AlNi (space group Pm-3m, #221), fully relaxed (112)[11-1] shear deformation by r2SCAN meta-GGA (remark: not checked against measurements; in r2SCAN an instability sets in before the peak) => engineering shear strain γ<sub>m</sub> corresponding to the stress maximum 31.5 %
hydroxylated wurtzite ZnO(0001) with a bridging OH density of 5.6 × 10¹⁴ cm⁻², surface O atom (bonded to Zn, and to Cl of the adsorbate; 0.7 Å above the adsorbate-free surface's top heavy atom) beside reacted ClF3 (split into ClF2 (on O and Zn) and F (on Zn)), adsorbate coverage of 0.92 per nm² by r2SCAN ΔSCF on r2SCAN+rVV10 geometries (remark: its lab check passed, but had no case like this; the slab has an unscreened polarization field; other products may be lower; less sure, as electrons probably drifted into a level that the hole pulls down) => final-state relaxation term in BE(O 1s) − BE(substrate O 1s) 0.78 eV
K_Ta substitutional defect in amorphous Ta<sub>50</sub>Si<sub>20</sub>N<sub>30</sub>, unweighted average over sites by PBEsol on r2SCAN geometries (remark: not checked against measurements; a learned potential made the glass; some hops end in hardly any well; only 1 site gave a value; sites were chosen for an easy hop of the host's atom) => activation barrier for a jump into an adjacent vacant Ta site 0.94 eV, Q − Q<sub>self</sub> for the vacancy hop, with Ta as the self-diffusing atom (barrier difference less binding) -1.88 eV
hydroxylated (0001) surface of α-Al<sub>2</sub>O<sub>3</sub> at a bridging OH coverage of 15.3 nm⁻², band of the antisymmetric Si-C stretch of CH3 bonded to Si (mixed with the Al-O stretch of OH bonded to two Al; rock of CH3 bonded to Si; 2 modes per cell) at the reacting site before the step O-SiMe3* + TiCl4 → O-TiCl3* + SiMe3Cl (earlier: SiMe3(NMe2) binds at O-H and loses NMe2 as HNMe2), slab model with a cell area of 1.4 nm² by DFT (PBEsol) (remark: not checked against measurements; rough, from few k-points) => in-plane IR intensity per cell (x + y) 75 km/mol
gaseous Cd2(C12H28NP2Se2)2(Me)2 in the saturated vapor over solid Cd2(C12H28NP2Se2)2(Me)2 (C12H28NP2Se2 has SMILES CC(C)P(=[Se])(N=P([Se-])(C(C)C)C(C)C)C(C)C), molecular crystal, space group P-1, 1 formula unit per primitive cell by PBE0-D4//rev-vdW-DF2 (remark: the same calculation in rev-vdW-DF2 missed its lab check on differences between like compounds; melting and decomposition are ignored; this method overstates metal-organics' vapor pressures, on average over tenfold) => mole fraction at the temperature giving a vapor pressure of 1 Torr 6.3e-07
β-Si<sub>3</sub>N<sub>4</sub>(0001) functionalized with 6.0 NH<sub>2</sub> and 6.0 NH per square nanometer, reaction Si-N-H* + AlMe3 → Si-N-AlMe2* + CH4 (next cycle's ligand exchange; following N-H* + SiCl4 → N-SiCl3* + HCl and then N-SiCl3* + NH3 → N-SiCl2(NH2)* + HCl and then N-SiCl2(NH2)* + NH3 → N-SiCl(NH2)2* + HCl and then N-SiCl(NH2)2* + NH3 → N-Si(NH2)3* + HCl; the grafted Si is bonded to one NH of the surface), computational cell spanning 1.50 nm^2 by HSE06-D3(BJ)//r2SCAN+rVV10 => lowest unoccupied energy level of the product slab with respect to vacuum, without any gaseous by-product -0.99 eV
Zn<sub>2</sub>SnO<sub>4</sub> (P<sub>4122</sub>) with Ti replacing 6.25% of the Zn atoms, i.e. 1.5×10²¹ Ti atoms per cm³, periodic neutral impurity centers of point group 2, first coordination shell of 6 O, pristine r2SCAN lattice vectors, non-SOC calculation by r2SCAN meta-GGA (remark: not checked against measurements) => folding-corrected band slope dE/dk at the Fermi surface relative to the undoped band's 0.94, band-unfolding weight on the Fermi surface 94 %, titanium admixture in the band at the Fermi energy 5.0 %, percentage contribution of the replaced atom to the undoped band at the Fermi level 1.1 %
dissociation of adsorbed CH<sub>3</sub>OH into adsorbed CH<sub>3</sub>O and H on Cl-precovered Mo(110) (5.3 Cl atoms per nm²), periodic surface cell of 1.12 square nanometres by r2SCAN+rVV10//rev-vdW-DF2 (remark: the same calculation in rev-vdW-DF2 missed its lab check on clean surfaces' barriers; the layer rearranges into a higher form than its reference, and a lower one may exist) => E<sub>TS</sub> − E<sub>IS</sub>, with the adsorbed reactant as initial state 0.49 eV, transition-state energy relative to the separately adsorbed products 1.87 eV, E<sub>TS</sub>(covered) − E<sub>TS</sub>(clean), both relative to the gas phase 0.42 eV
InGaZnO4 (R3m) with V on 11.1% of the In sites (1.4×10²¹ cm⁻³), crystal with Ga and Zn in separate layers, periodic array of neutral dopants, at the undoped r2SCAN lattice, site symmetry m, no spin-orbit coupling by HSE06 on r2SCAN geometries (remark: not checked against measurements) => theoretical band gap of the pristine host 2.995 eV
TiN(111) (1 ML NH on the next-layer N sites), band of the N-H stretch of weakly hydrogen-bonded NH bonded to three Ti (4 modes per cell) at the reacting site after the step N-H* + MoO2Cl2 → N-MoO2Cl* + HCl, slab model with a cell area of 0.9 nm² by DFT (PBEsol) (remark: an idealized termination; the product may have lower forms) => avg. bond length (stretching bonds) 1.028 Å
amorphous In-Ga oxide (In:Ga = 2:1), In atom (bonded to 6 O at 2.12 to 2.25 Å), defect-free, quenched sample 8 by r2SCAN with semicore states (remark: such values missed their lab check, which had only other elements; a learned potential made the glass) => ¹¹⁵In NQCC (C_Q) -124 MHz
Ta_Ir substitutional defect in amorphous Ir<sub>45</sub>Ta<sub>55</sub>, unweighted average over sites by r2SCAN meta-GGA (remark: not checked against measurements; a learned potential made the glass; some hops end in hardly any well; only 1 site gave a value; sites were chosen for an easy hop of the host's atom) => activation barrier for a jump into an adjacent vacant Ir site 0.18 eV